First-principles data

| crystal | case | method | transition-state Bader charge of the reacting Ru atom [e] | transition-state Bader charge of the reacting C atom [e] | transition-state Bader charge of the reacting H atom [e] |
|---|---|---|---|---|---|
| bare Ru(0001) surface | reaction Hf(NMe2)4 → C8H23HfN4* + H* (by C-H scission; Hf(NMe2)4 = tetrakis(dimethylamido)hafnium) at a full inhibitor layer of trimethylamine (bound by NMe3 → C3H8N* + ½ H2; 3.2 per nm²), 1.57 nm² periodic slab model | r2SCAN+rVV10 | 0.06 | 0.27 | -0.07 |